First-principles data

formula	space group	system	method	remark	result
Ba3Si4	P42/mnm, No. 136	Cs-for-Ba substitution (CsBa) (site 2 of 3), 1/12 substitution	hybrid DFT (HSE06)	-	calculated ε(lowest unoccupied) − ε(highest occupied) 0.000 eV; total spin magnetic moment of the cell 0.979 μ_B; maximum atom-resolved spin moment 0.050 μ_B
Al6AsP5	P3m1, No. 156	neutral vacant P site (VP) (site 2 of 5), supercell of 48 atoms	vdW-DF-C09	doubtful: the moment doesn't fit the electron count, so bands are partly filled on this k-mesh	calculated ε(lowest unoccupied) − ε(highest occupied) 0.000 eV
Al2GeSiO7	Cm	F substituting for O (site 5 of 5), 14.3% F	mBJ	-	calculated ε(lowest unoccupied) − ε(highest occupied) 3.396 eV
ordered CuIn0.5Ga0.5O2	Pmma, No. 51	neutral vacant In site (VIn), supercell of 32 atoms	hybrid DFT (HSE06)	-	calculated ε(lowest unoccupied) − ε(highest occupied) 0.000 eV; total spin magnetic moment of the cell 3 μ_B; maximum atom-resolved spin moment 0.337 μ_B
ordered Cd0.5Zn0.5Te	R3m, No. 160	I-for-Te substitution (ITe) (next to 1 Cd and 3 Zn), dopant: I, 25%	LDA (VWN)	-	calculated ε(lowest unoccupied) − ε(highest occupied) 0.000 eV
tellurium-I	-	P on a lattice site (PTe), dopant: P, 3.7%	WC	-	calculated ε(lowest unoccupied) − ε(highest occupied) 0.000 eV
MgSn2SSe2	P-3m1	Cl substituting for S, 1 in 4	DFT (LDA)	-	calculated ε(lowest unoccupied) − ε(highest occupied) 0.000 eV
selenium	P3121, No. 152	neutral H at an interstitial site (H(i)), (0001)-oriented, in-plane biaxial strain of -1%, supercell size 27 atoms	DFT (r2SCAN)	-	calculated ε(lowest unoccupied) − ε(highest occupied) 0.000 eV
HgS	P63mc	As substituting for S (site 1 of 2), under +0.75% of biaxial strain in the (0001) plane, 1 in 16	MS2	-	calculated ε(lowest unoccupied) − ε(highest occupied) 0.000 eV
α2-GaTi3	-	-	DFT (PBE)	-	calculated ε(lowest unoccupied) − ε(highest occupied) 0.000 eV
ordered Mg0.25Cd0.25Zn0.5O	Amm2, No. 38	Ag-for-Cd substitution (AgCd), dopant: Ag, 25%	r2SCAN0+D4	-	calculated ε(lowest unoccupied) − ε(highest occupied) 2.308 eV; total spin magnetic moment of the cell 1 μ_B; maximum atom-resolved spin moment 0.365 μ_B
rhenium nitride tetrachloride	I4, No. 79	neutral Cl-on-N antisite (ClN), supercell of 24 atoms	r2SCAN+rVV10	-	calculated ε(lowest unoccupied) − ε(highest occupied) 0.000 eV
AlIn5N6	R3, No. 146	C-for-N substitution (CN) (site 3 of 4), 1/12 substitution	RPBE	doubtful: the moment doesn't fit the electron count, so bands are partly filled on this k-mesh	calculated ε(lowest unoccupied) − ε(highest occupied) 0.000 eV
sillimanite (Al2SiO5)	Pnma	Cr substituting for Si, 1 in 4	DFT (PBE)	-	calculated ε(lowest unoccupied) − ε(highest occupied) 1.330 eV
ordered In0.5Ga0.5S	P-3m1, No. 164	As-for-S substitution (AsS) (next to 3 Ga), dopant: As, 25%	LDA (VWN)	-	calculated ε(lowest unoccupied) − ε(highest occupied) 0.000 eV
ordered InSe0.5S0.5	P63mc, No. 186	N-for-S substitution (NS), 1/8 substitution	rVV10	-	calculated ε(lowest unoccupied) − ε(highest occupied) 0.000 eV
Al3Ga4Sb7	Cm, No. 8	neutral Sb-on-Ga antisite (SbGa) (site 4 of 4), supercell of 42 atoms	PBE0	-	calculated ε(lowest unoccupied) − ε(highest occupied) 1.292 eV
Hg2MgSTe2	P3m1, No. 156	vanadium-for-Mg substitution, 1/4 substitution	hybrid DFT (HSE06)	doubtful: the moment doesn't fit the electron count, so bands are partly filled on this k-mesh	calculated ε(lowest unoccupied) − ε(highest occupied) 0.000 eV; total spin magnetic moment of the cell 2.5 μ_B; maximum atom-resolved spin moment 2.308 μ_B
Ca2SrMgSi2	P21/c	-	DFT (PBE)	-	calculated ε(lowest unoccupied) − ε(highest occupied) 0.113 eV
BN	-	Si substituting for B in a sheet, 25% Si	DFT (LDA)	-	calculated ε(lowest unoccupied) − ε(highest occupied) 0.669 eV
Al4As3B2Sb3	P3m1, No. 156	Te-for-Sb substitution (TeSb) (next to 4 Al), 1/9 substitution	DFT (r2SCAN)	-	calculated ε(lowest unoccupied) − ε(highest occupied) 0.000 eV
γ-tin(IV) nitride	-	Bi-for-Sn substitution (BiSn) (4-fold site), 1/12 substitution	HSEsol	-	calculated ε(lowest unoccupied) − ε(highest occupied) 0.000 eV
sodium ferrite	C2/m, No. 12	Ag-for-Na substitution (AgNa), 1/8 substitution	DFT (PBEsol)	-	calculated ε(lowest unoccupied) − ε(highest occupied) 0.000 eV
ordered Cd0.25Mg0.75Se0.25Te0.75	Pmm2, No. 25	In-for-Mg substitution (InMg) (next to 1 Se and 3 Te), 1/12 substitution	r2SCAN0	doubtful: the step to a band edge, which was taken from another method's bands, may not hold here	calculated ε(lowest unoccupied) − ε(highest occupied) 0.787 eV